Computed values

We ran transition-state theory on optB88-vdW//r2SCAN+rVV10 on the reaction HfCl4 → HfCl3* + Cl* at a full inhibitor layer of (tert-butyl)(dimethylamino)dimethylsilane (bound by SiMe2(tBu)(NMe2) → SiC8H20N* + ½ H2; 2.0 per nm²), less one molecule per cell, on clean W(110) (1.48 nm² cell, gas at 10 Pa) (remark: not checked against measurements; with estimated vibrations) and found that its Arrhenius activation energy at 250 °C, relative to the adsorbed state is 0.59 eV, its decadic logarithm of the rate coefficient in s⁻¹ for reaction out of the adsorbed state at 250 °C is 7.4, its decadic logarithm of the reverse reaction rate constant, k in s⁻¹, at 250 °C is 12.1 and its base-10 logarithm of the per-site forward rate in s⁻¹ at 250 °C, assuming no reverse reaction is 4.1.

When the reaction HfCl4 → HfCl3* + Cl* (opening one of the surface's Si-O bonds) on dried amorphous SiO2, with strained, exposed Si and 1.4 free OH per nm² (1.45 nm² cell, gas at 10 Pa) is calculated with transition-state theory on ωB97M-V//r2SCAN+rVV10 (remark: r2SCAN+rVV10 missed its lab check on sticking probabilities; a higher saddle may lie on the way; one patch of a glass that a learned potential made; the slab has a lower form), the Arrhenius activation energy at 250 °C, relative to the adsorbed state is 0.22 eV, the decadic logarithm of the rate coefficient in s⁻¹ for reaction out of the adsorbed state at 250 °C is 10.7, the decadic logarithm of the reverse reaction rate constant, k in s⁻¹, at 250 °C is -5.7 and the log10 of the reaction probability per impingement at T = 250 °C is 0.0.

We ran transition-state theory on optB88-vdW//r2SCAN+rVV10 on the reaction N-H* + MoO2Cl2 → N-MoO2Cl* + HCl on amine-functionalized monoclinic HfO2(001) bearing 3.8 bridging NH2 and 3.8 bridging OH groups per square nanometer (1.06 nm² cell, gas at 10 Pa) (remark: r2SCAN+rVV10 missed its lab check on sticking probabilities; a higher saddle may lie on the way; the slab has a lower form) and found that its Arrhenius activation energy at 250 °C, relative to the adsorbed state is 0.99 eV, its decadic logarithm of the rate coefficient in s⁻¹ for reaction out of the adsorbed state at 250 °C is 3.0, its decadic logarithm of the reverse reaction rate constant, k in s⁻¹, at 250 °C is 8.6 and its log10 of the reaction probability per impingement at T = 250 °C is -0.2.

When the reaction Ru(EtCp)2 → C14H17Ru* + H* (by C-H scission; Ru(EtCp)2 = bis(ethylcyclopentadienyl)ruthenium) at a full inhibitor layer of (dimethylamino)dimethyl(3,3,3-trifluoropropyl)silane (bound by SiMe2(C2H4CF3)(NMe2) → SiC7H15NF3* + ½ H2; 1.9 per nm²), less one molecule per cell, on clean Ru(0001) (1.57 nm² cell, gas at 10 Pa) is calculated with transition-state theory on rev-vdW-DF2//r2SCAN+rVV10 (remark: not checked against measurements; an unconfirmed saddle; with estimated vibrations), the Arrhenius activation energy at 250 °C, relative to the adsorbed state is 0.57 eV, the decadic logarithm of the rate coefficient in s⁻¹ for reaction out of the adsorbed state at 250 °C is 7.6, the decadic logarithm of the reverse reaction rate constant, k in s⁻¹, at 250 °C is 9.7 and the log10 of the reaction probability per impingement at T = 250 °C is 0.0.

When the reaction MoOCl4 → MoCl4* + O* (in which further bonds part too) on F-terminated TiN(111) (a full F monolayer on the sites of the next N layer) (0.93 nm² cell, gas at 10 Pa) is calculated with transition-state theory on rev-vdW-DF2//r2SCAN+rVV10 (remark: this method missed its lab check on sticking probabilities; a structure isn't fully relaxed; includes a rearrangement of the surface; its electronic state is in doubt; other bonds change too; the path was followed in a higher electronic state; the saddle may be that of another motion), the Arrhenius activation energy at 250 °C, relative to the adsorbed state is 0.40 eV and the decadic logarithm of the rate coefficient in s⁻¹ for reaction out of the adsorbed state at 250 °C is 8.8.

We ran transition-state theory on rev-vdW-DF2//r2SCAN+rVV10 on the reaction Ru(C6H6)(chd) → C12H13Ru* + H* (by C-H scission; Ru(C6H6)(chd) = (benzene)(1,3-cyclohexadiene)ruthenium) at a full inhibitor layer of aniline (bound by aniline → C6H6N* + ½ H2; 5.4 per nm²), less one molecule per cell, on bare Cu(111) (1.48 nm² cell, gas at 10 Pa) (remark: not checked against measurements; a higher saddle may lie on the way; an unconfirmed saddle; with estimated vibrations) and found that its Arrhenius activation energy at 250 °C, relative to the adsorbed state is 3.60 eV, its decadic logarithm of the rate coefficient in s⁻¹ for reaction out of the adsorbed state at 250 °C is -21.1 and its log10 of the reaction probability per impingement at T = 250 °C is -34.4.